Simulation summary

According to optB88-vdW, TiMoMn4 (F-43m) (remark: doubtful: it includes the strain energy of another functional's geometry) has an energy of formation of -0.18 eV/atom. At the WC level, SrInCuS2Se (Cmcm) (remark: doubtful: it includes the strain energy of another functional's geometry) shows an energy of formation of -1.02 eV/atom. At the hybrid DFT (HSE06) level, Fe2Co3Ga (C2/m, monoclinic) shows an energy of formation of -0.30 eV/atom. According to vdW-DF3-opt2, ZrRuIr2 (P4/mmm, tetragonal) has an energy of formation of -0.58 eV/atom.